Computed values

| compound | space group | system | method | result | experiment |
|---|---|---|---|---|---|
| UBe<sub>2</sub>C<sub>2</sub> | No. 164 | compare: unasked | BEEF-vdW | DFT formation energy E<sub>form</sub> (BEEF-vdW) -0.133 eV atom⁻¹; BEEF-vdW ensemble spread in E<sub>form</sub> 0.151 eV atom⁻¹ | - |
| CsCl-type RuSi | No. 221 | compare: structure | BEEF-vdW | DFT formation energy E<sub>form</sub> (BEEF-vdW) -0.622 eV atom⁻¹; BEEF-vdW ensemble spread in E<sub>form</sub> 0.237 eV atom⁻¹; σ(ΔE) relative to the lower-energy polymorph reported in its trial 62 meV per atom; percentage of ensemble members favoring it over the trial's reported lower-energy structure 52 % | RuSi (phase not stated): formation enthalpy = -67 kJ/mol, or -0.347 eV/atom (298 K) |
| V<sub>2</sub>Be<sub>3</sub>B | No. 194 | compare: mixture | BEEF-vdW | DFT formation energy E<sub>form</sub> (BEEF-vdW) -0.316 eV atom⁻¹; BEEF-vdW ensemble spread in E<sub>form</sub> 0.042 eV atom⁻¹; uncertainty in the energy above the competing-phase mixture 11 meV per atom; fraction of the ensemble in which it is lower in energy than the mixture of competing phases 0.0 % | - |
| CuFe4S4 | Pmm2 | compare: mixture | BEEF-vdW | DFT formation energy E<sub>form</sub> (BEEF-vdW) -0.293 eV atom⁻¹; BEEF-vdW ensemble spread in E<sub>form</sub> 0.088 eV atom⁻¹; uncertainty in the energy above the competing-phase mixture 31 meV per atom; fraction of the ensemble in which it is lower in energy than the mixture of competing phases 0.0 % | - |
| CaCdGe | No. 189 | compare: elements | BEEF-vdW | DFT formation energy E<sub>form</sub> (BEEF-vdW) -0.480 eV atom⁻¹; BEEF-vdW ensemble spread in E<sub>form</sub> 0.093 eV atom⁻¹ | - |
| TiVC<sub>2</sub> | No. 166 | compare: mixture | BEEF-vdW | DFT formation energy E<sub>form</sub> (BEEF-vdW) -0.620 eV atom⁻¹; BEEF-vdW ensemble spread in E<sub>form</sub> 0.185 eV atom⁻¹; uncertainty in the energy above the competing-phase mixture 17 meV per atom; fraction of the ensemble in which it is lower in energy than the mixture of competing phases 5 % | - |
| Sr<sub>2</sub>RuH<sub>6</sub> | No. 225 | compare: elements | BEEF-vdW | DFT formation energy E<sub>form</sub> (BEEF-vdW) -0.543 eV atom⁻¹; BEEF-vdW ensemble spread in E<sub>form</sub> 0.124 eV atom⁻¹ | - |
| Be2C | Fm-3m | compare: elements | BEEF-vdW | DFT formation energy E<sub>form</sub> (BEEF-vdW) -0.212 eV atom⁻¹; BEEF-vdW ensemble spread in E<sub>form</sub> 0.198 eV atom⁻¹ | formation enthalpy = -117.2 kJ/mol, or -0.4049 eV/atom (298 K) |